We ran r2SCAN on the point defect Ba_Al in zinc-blende aluminum phosphide (F-43m) and found that its dNN(Ba–P) at q = +3 is 3.01 Å, its off-center displacement of Ba (charge state +3) is 0.96 Å, its dNN(Ba–P) at q = +1 is 2.87 Å, its off-center displacement of Ba (charge state +1) is 1.02 Å, its dNN(Ba–P) at q = 0 is 2.81 Å and its off-center displacement of Ba (charge state 0) is 0.91 Å.